Computed values

crystal & symmetry & theory & calculated bandgap [eV] \\
\hline
Al$_5$AgSe$_8$ & No. 111 & r2SCAN+rVV10 & 1.79 \\
wadeite-type HfK$_2$Si$_3$O$_9$ & - & HSE06 & 6.66 \\